Calculated properties

Q: What does r²SCAN give for a N dopant on a P site next to a S dopant on a P site in In1 P1 (defect charge of +1) (remark: such values missed their lab check, which had only other elements; one k-point can split like atoms by about 0.3 eV)?
A: The initial-state In 3d binding-energy shift from the perfect crystal (one atom 1.4 Å from the defect's centre) is 0.88 eV, the initial-state In 3d binding-energy shift from the perfect crystal (mean over 2 atoms 3.1 Å from the defect's centre) is 0.48 eV, the initial-state In 3d binding-energy shift from the perfect crystal (mean over 2 atoms 3.4 Å from the defect's centre) is 0.59 eV, the initial-state P 2p binding-energy shift from the perfect crystal (mean over 4 atoms 3.5 Å from the defect's centre) is 0.29 eV, the initial-state In 3d binding-energy shift from the perfect crystal (one atom 4.1 Å from the defect's centre) is 0.46 eV and the initial-state In 3d binding-energy shift from the perfect crystal (one atom 4.5 Å from the defect's centre) is 0.67 eV.